Computed values

Crystal, Symmetry, System, Theory, Surface formation energy [J/m²]
Na₂CdTe₂(101) surface, Ibam, -, r2SCAN, 0.27
Co2Ga3, P-3m1, (01-11) surface, r2SCAN, 1.41